Computed values

Rb2Sb2Se3S in P1, H interstitial, growth conditions most conducive to defect formation
functional: r2SCAN+rVV10 with HSE06 band edges
E_form (E_F at midgap): 1.18 eV

Si2N2O in Cmc21, N vacancy
functional: HSE06 hybrid DFT
remark: v_N(0) can rearrange into a lower defect; v_N can rearrange into a lower defect
total magnetisation (charge state 0): 1 μB

SrMg2Bi2 in P-3m1, O atom occupying a Bi lattice site
functional: r2SCAN+rVV10 with HSE06 band edges
ZPL energy for hole capture by the 0 charge state: 0.62 eV
d_FC (hole capture, initial charge state 0): 0.27 eV
⟨ħω⟩ (h⁺ capture, initial q = 0): 32 meV
lower bound on the HR factor for hole capture at charge 0: 8.7
classical hole capture barrier from the configuration coordinate diagram (initial charge 0): 0.11 eV
photoluminescence peak energy for radiative recombination of a valence-band hole with the defect in charge state 0: 0.35 eV

K9Fe2S7 in P213, (100) surface, ending in K over KS
functional: r2SCAN+rVV10
m_loc of the uppermost Fe sites: 3.63 μB

D03 Fe3Al, (100) slab, terminated by 2 Fe over FeAl and, on the other side, terminated by FeAl over 2 Fe
functional: r2SCAN meta-GGA
averaged surface energy E_surf: 2.19 J m-2
average isotropic surface stress (positive = tensile): 3.0 N/m

MgB in R-3m, (0001) surface, ending in Mg over 2 B
functional: r2SCAN meta-GGA
outward displacement of the outermost Mg atoms relative to the slab centre: 0.02 Å

wurtzite-derived Mg2SbN3, antisite Sb on the N sublattice, on the 8b lattice site at 0.16, 0.17, 0.39
functional: HSE06 hybrid DFT
remark: further charges may be stable
(+1/0) charge transition level above the VBM: 1.43 eV
donor ionization energy (+1/0): 1.28 eV

ordered K0.75Li0.25Si in Pnma, (001) slab, terminated by 2 K over KSi, from the bulk band edges
functional: r2SCAN meta-GGA
conduction band minimum below the vacuum level: 0.57 eV

Sc3Se2S2 in C2/m, (100) slab, terminated by a half layer of Sc over SeS
functional: r2SCAN meta-GGA
surface energy γ: 0.86 J m-2

C14H30CoN2O16 in P-1, (100) slab, terminated by O over O and CH4O
functional: r2SCAN+U+rVV10
direction-averaged surface stress (tensile positive): 0.2 N/m

Sr2BiV3O11 in P-1, (100) slab, terminated by O over O, from the bulk band edges
functional: HSE06 hybrid DFT
conduction band minimum below the vacuum level: 3.40 eV

beta-MgSO4, Li atom occupying a Mg lattice site
functional: r2SCAN with HSE06 band edges
remark: further charges may be stable
free-to-bound emission linewidth at 300 K (electron capture in charge state 0): 0.96 eV

SrMnSbF in P4/nmm, (101) surface, ending in Sr over MnF
functional: r2SCAN meta-GGA
E − E_VBM of occupied surface states: 0.13 eV
direction-averaged surface stress (tensile positive): -0.2 N/m

CsB3O5 in P212121, (011) slab, terminated by O over CsB
functional: r2SCAN meta-GGA
E − E_VBM of occupied surface states: 1.87 eV
direction-averaged surface stress (tensile positive): -0.4 N/m

InGaZnO4 in P2/m, pair made of an In vacancy and antisite Zn on the Ga sublattice, ordered alloy
functional: HSE06 hybrid DFT
remark: the host may rearrange around Zn_Ga–v_In(-1); Zn_Ga–v_In can rearrange into a lower defect
metastable (−1/−2) charge transition level above the VBM: 2.08 eV
metastable (−1/−2) charge transition level below the CBM: 0.90 eV

Sr3TeS2 in Immm, Te on S's site, in the growth that favours it most
functional: r2SCAN+rVV10 with HSE06 band edges
E_form at the VBM (q = +1): 0.15 eV
E_form at the VBM (q = 0): 0.16 eV